DFT results

Q: What does PBE give for NaSrP in P-62m?
A: The cell volume per atom is 25.7 Å³/atom.

Q: What does PBE give for a neutral Zr-on-Ni antisite in Zr2Ni in I4/mcm (24-atom cell)?
A: The density of states within about 0.4 eV of the Fermi energy is 1.081 states/eV per atom.

Q: What does HSE06@PBE give for a sheet of In2TeSe in R3m (1 layer) (remark: doubtful)?
A: The valence band maximum below the vacuum level is 5.65 eV.

Q: What does PBEsol give for neutral antisite titanium on the tin sublattice in Ti3Sn in Pm-3m (simulation box of 32 atoms)?
A: The avg. 1NN radial relaxation around the defect (+ outward, − inward) is -0.075 angstrom and the maximum host-atom displacement is 0.075 angstrom.